Computed values

Within LDA, a neutral Zn vacancy (site 2 of 5) in Mg2CdZn5O8 (P3m1) (64-atom cell, from the pure elements) (remark: doubtful: it includes the strain energy of another functional's geometry) is found to have an energy of formation of 6.1 eV.
A neutral B interstitial in CrNi3Te4 (P-43m) (32-atom cell, from the pure elements) was studied in PBEsol, where its energy of formation equals 0.5 eV.
Within SCAN+rVV10, a neutral aluminum vacancy defect in Al1 Pt2 Ti1 (P4/mmm) (32-atom cell, chemical potentials of the pure elements) (remark: doubtful: it includes the strain energy of another functional's geometry) is found to have an energy of formation of 1.7 eV.
A neutral gold-on-scandium antisite (site 2 of 2) in Au1 Ga1 Sc1 (P-6m2) (36-atom cell, chemical potentials of the pure elements) was studied in r²SCAN, where its energy of formation equals 2.3 eV.
Within vdW-DF-C09, a neutral La interstitial in MgLa9Sn2 (P4/mmm) (24-atom cell, from the pure elements) (remark: doubtful: it includes the strain energy of another functional's geometry) is found to have an energy of formation of 1.7 eV.
A neutral selenium vacancy defect (next to 3 Mn and 1 V) in Mn1 Se3 V1 (Pm) (30-atom cell, chemical potentials of the pure elements) was studied in rVV10 (remark: doubtful: the cells may be in different spin or electronic states, so their differences needn't come from the stated change), where its energy of formation equals 2.2 eV.
Neutral interstitial nitrogen in Ga3 In1 La2 Zn4 (P-4m2) (30-atom cell, chemical potentials of the pure elements) was studied in HSE06 (remark: doubtful: it includes the strain energy of another functional's geometry), where its energy of formation equals 0.8 eV.
A neutral chlorine vacancy defect in Ca1 Cl3 Rb1 (R3c) (30-atom cell, chemical potentials of the pure elements) was studied in PBEsol+D3 (remark: doubtful: it includes the strain energy of another functional's geometry), where its energy of formation equals 5.3 eV.